| Crystal | System | Method | Remark | Quadrupole coupling C_Q of ¹¹⁵In [MHz] | Field-gradient asymmetry η |
|---|---|---|---|---|---|
| amorphous InGaZnO4 | In atom (with a share of the trapped electrons; neighbours O at 2.14, 2.18 and 2.24 Å; nearest metal Zn at 2.94 Å; 2.59 Å from the defect) at interstitial H (charge -1; as a hydroxyl; nearest metals Zn at 2.4 Å, In at 2.6 Å, In at 2.6 Å, Zn at 2.8 Å and In at 3.2 Å) | LAK on r²SCAN geometries | such values missed their lab check, which had only other elements; a learned potential made the glass; it may ionize in a larger cell; metals trap two of the electrons, and in HSE06 such forms are almost never as stable as charge +1; includes a lasting rearrangement of the glass | 192 | 0.66 |